Computed values

Task: estimate the r2SCAN+rVV10 result for GeH$_{4}$ on 1 ML fcc-site H preadsorbed on Ru(0001) (associative (non-dissociative) adsorption at 0.99 nm⁻²).
Answer: surface deformation energy 0.00 eV, deformation energy of the adsorbate 0.00 eV, adsorbate-slab interaction energy, excluding deformation energies -0.23 eV, non-local van der Waals contribution to the adsorption energy -0.17 eV, change in zero-point energy upon adsorption 0.02 eV and highest normal-mode wavenumber of the adsorbate in the harmonic approximation 2165 1/cm

Task: estimate the r2SCAN+rVV10 result for atomic Cl adsorbed on chlorinated rutile TiO2(110), with 2.6 terminal Cl and 2.6 bridging Cl per nm² (coverage 0.87 per nm²) (remark: a bond of the surface opens).
Answer: surface deformation energy 3.33 eV, adsorbate-slab interaction energy, excluding deformation energies -4.67 eV, non-local van der Waals contribution to the adsorption energy -0.23 eV, change in zero-point energy upon adsorption 0.04 eV and highest normal-mode wavenumber of the adsorbate in the harmonic approximation 378 1/cm

Task: estimate the r2SCAN+rVV10 result for atomic Cl adsorbed on W(110), with half a layer of O in threefold hollows (2×1) (adsorbate loading of 0.88 per nm²).
Answer: surface deformation energy 0.15 eV, adsorbate-slab interaction energy, excluding deformation energies -4.11 eV, non-local van der Waals contribution to the adsorption energy -0.22 eV, change in zero-point energy upon adsorption 0.03 eV and highest normal-mode wavenumber of the adsorbate in the harmonic approximation 280 1/cm

Q: What does r2SCAN+rVV10 give for HCHO on Si(100)-(2×1) with each dimer atom capped by a single Cl (associative (non-dissociative) adsorption at 0.85 nm⁻²) (remark: at best metastable, as a reacted form is lower in r2SCAN+rVV10)?
A: The surface deformation energy is 0.00 eV, the deformation energy of the adsorbate is 0.00 eV, the adsorbate-slab interaction energy, excluding deformation energies is -0.17 eV, the non-local van der Waals contribution to the adsorption energy is -0.09 eV, the change in zero-point energy upon adsorption is 0.03 eV and the highest normal-mode wavenumber of the adsorbate in the harmonic approximation is 2914 1/cm.

Task: estimate the r2SCAN+rVV10 result for atomic O adsorbed on dried amorphous SiO2, with strained, exposed Si and 1.4 free OH per nm² (adsorbate loading of 0.69 per nm²) (remark: one small patch, and a learned potential made the glass; the surface is metastable, as it has a lower form; a bond of the surface opens).
Answer: surface deformation energy 2.68 eV, adsorbate-slab interaction energy, excluding deformation energies -5.17 eV, non-local van der Waals contribution to the adsorption energy -0.06 eV, change in zero-point energy upon adsorption 0.10 eV and highest normal-mode wavenumber of the adsorbate in the harmonic approximation 941 1/cm

Q: What does r2SCAN+rVV10 give for hexafluorobutadiene adsorbed on bare C54-TiSi2(001) (associative (non-dissociative) adsorption at 0.64 nm⁻²) (remark: the thin slab distorts; the surface is metastable, as it has a lower form; at best metastable, as a reacted form is lower in r2SCAN+rVV10)?
A: The surface deformation energy is 0.32 eV, the deformation energy of the adsorbate is 4.59 eV, the adsorbate-slab interaction energy, excluding deformation energies is -7.79 eV and the non-local van der Waals contribution to the adsorption energy is -0.49 eV.

Q: What does r2SCAN+rVV10 give for InCl$_{3}$ on hydroxylated monoclinic HfO$_{2}$($\bar{1}$11) with 2.3 terminal and 2.3 bridging OH per nm² (associative (non-dissociative) adsorption at 0.76 nm⁻²)?
A: The surface deformation energy is 1.56 eV, the deformation energy of the adsorbate is 1.39 eV, the adsorbate-slab interaction energy, excluding deformation energies is -5.88 eV, the non-local van der Waals contribution to the adsorption energy is -0.54 eV, the change in zero-point energy upon adsorption is 0.04 eV and the highest normal-mode wavenumber of the adsorbate in the harmonic approximation is 367 1/cm.

Task: estimate the r2SCAN+rVV10 result for CO adsorbed on the clean Si-Co-Si-terminated CoSi$_{2}$(111) surface (associative (non-dissociative) adsorption at 0.91 nm⁻²).
Answer: surface deformation energy 0.31 eV, deformation energy of the adsorbate 0.04 eV, adsorbate-slab interaction energy, excluding deformation energies -2.30 eV, non-local van der Waals contribution to the adsorption energy -0.14 eV, change in zero-point energy upon adsorption 0.08 eV and highest normal-mode wavenumber of the adsorbate in the harmonic approximation 2021 1/cm